CaHf2Ir2 (I4/mmm), on the lattice of CaNb2Ir2 / LDA / density of states within about 0.2 eV of the Fermi level 0.677 states/eV per atom
CoMoPt$_{2}$ (#123) / HSE12s / density of states within about 0.2 eV of the Fermi level 0.322 states/eV per atom / spin polarisation near the Fermi level -2.48 % / largest spin moment on one atom 2.615 μB
GaNiO$_{3}$ (#194), -1% biaxial strain in the (11-20) plane / LDA / density of states within about 0.2 eV of the Fermi level 0.261 states/eV per atom / spin polarisation near the Fermi level 96.62 % / largest spin moment on one atom 0.724 μB
H$_{6}$PdPt (#148), -1.6% biaxial strain in the (10-10) plane / r2SCAN / density of states within about 0.2 eV of the Fermi level 0.126 states/eV per atom / energy relative to the unstrained cell 1.026 meV/atom / mean in-plane stress, positive in tension -1.256 GPa
CuSnZr$_{6}$ (#200) / PBEsol / density of states within about 0.2 eV of the Fermi level 0.643 states/eV per atom / shear modulus (Hill average) 57.32 GPa / Young's modulus (Hill average) 146.7 GPa / elastic constant C11 214.2 GPa / elastic constant C12 59.60 GPa / elastic constant C44 46.86 GPa
AuZr (#123), on the lattice of TiAu / r2SCAN / density of states within about 0.2 eV of the Fermi level 0.748 states/eV per atom / mean Fermi velocity 6.856 10⁵ m/s / Drude plasma energy (mean over directions) 8.054 eV / Drude plasma energy (in the basal plane) 8.414 eV / Drude plasma energy (along c) 7.281 eV / resistivity times mean free path, ρλ (mean over directions) 5.955 10⁻¹⁶ Ω m²
N$_{3}$Ti$_{2}$Y (#139), at 4.5 GPa / HSE06 / density of states within about 0.2 eV of the Fermi level 0.278 states/eV per atom
CoCu$_{4}$Ta (#216), on the lattice of TaIrCu4 / HSE06 (remark: doubtful: the cells may be in different spin or electronic states, so their differences needn't come from the stated change) / density of states within about 0.2 eV of the Fermi level 0.338 states/eV per atom
NbNiRh (#107), on the lattice of NbRhAu / r2SCAN / density of states within about 0.2 eV of the Fermi level 0.598 states/eV per atom / mean Fermi velocity 3.186 10⁵ m/s / Drude plasma energy (mean over directions) 3.611 eV / Drude plasma energy (in the basal plane) 3.831 eV / Drude plasma energy (along c) 3.127 eV / resistivity times mean free path, ρλ (mean over directions) 15.12 10⁻¹⁶ Ω m²
Ni$_{3}$Pt (#166), +3% shear strain between [1-100] and [0001] / HISS (remark: doubtful: the cell isn't fully relaxed) / density of states within about 0.2 eV of the Fermi level 0.171 states/eV per atom / spin polarisation near the Fermi level 37.55 % / largest spin moment on one atom 1.219 μB / energy relative to the unstrained cell -11.59 meV/atom / shear stress 0.249 GPa
Lu2Pt2Al (Immm), on the lattice of Lu2Ni2Al / optB88-vdW / density of states within about 0.2 eV of the Fermi level 0.612 states/eV per atom
Ba$_{3}$Ca (#225) / r2SCAN+SOC / density of states within about 0.2 eV of the Fermi level 1.658 states/eV per atom / mean Fermi velocity 2.283 10⁵ m/s